Simulation summary

Within PBE, B2O2S (space group I4_1) is found to have a crystal density of 0.79 g/cm3, an energy relative to the most stable decomposition products of 62 meV per atom and a cohesive energy Ec of 6.03 eV/atom.
the cesium potassium copper oxide CsK4CuO3 (space group P4/mmm) (no spin) was studied in r2SCAN, where its crystal density equals 3.31 g/cm3.
Within r²SCAN+rVV10, arsenic pentachloride (space group Pmmn) is found to have a crystal density of 2.55 g/cm3, an energy relative to the most stable decomposition products of 20 meV per atom and a cohesive energy Ec of 2.26 eV/atom.
B2 NiGa was studied in r2SCAN, where its crystal density equals 8.95 g/cm3, its cohesive energy Ec equals 4.11 eV/atom and its density of states at the Fermi energy equals 0.40 per eV per atom.
Within r2SCAN, the copper manganese oxide Cu4Mn7O16 (space group Pm) is found to have a crystal density of 5.33 g/cm3, an energy relative to the most stable decomposition products of 18 meV per atom and a cohesive energy Ec of 4.76 eV/atom.
Within r²SCAN+U, tetragonal calcium manganite is found to have a crystal density of 4.61 g/cm3 and an energy relative to the most stable decomposition products of 27 meV per atom.
Within r2SCAN, intermetallic Ti2Co4CdSn (space group R-3m) is found to have a crystal density of 8.39 g/cm3, an energy relative to the most stable decomposition products of 83 meV per atom, a cohesive energy Ec of 4.29 eV/atom and a density of states at the Fermi energy of 0.35 per eV per atom.
the potassium cadmium zinc antimonide KCd2Zn2Sb3 (space group P6_3/mmc) was studied in r²SCAN+rVV10, where its crystal density equals 5.45 g/cm3 and its cohesive energy Ec equals 2.12 eV/atom.
the nickel scandium ruthenium oxide Ni2ScRuO6 (space group R3) was studied in r²SCAN+U, where its crystal density equals 5.70 g/cm3 and its energy relative to the most stable decomposition products equals -8 meV per atom.
Within r2SCAN, the lithium palladium bromide Li6PdBr8 (space group Pmmm) is found to have a crystal density of 3.78 g/cm3, an energy relative to the most stable decomposition products of 38 meV per atom and a cohesive energy Ec of 3.06 eV/atom.
Within r²SCAN+rVV10, Sr2BN2(N3) (space group R-3m) is found to have a crystal density of 2.97 g/cm3, an energy relative to the most stable decomposition products of 58 meV per atom and a cohesive energy Ec of 5.11 eV/atom.
Within r²SCAN+U, FeSbF6 (space group R-3) is found to have a crystal density of 4.07 g/cm3 and an energy relative to the most stable decomposition products of 97 meV per atom.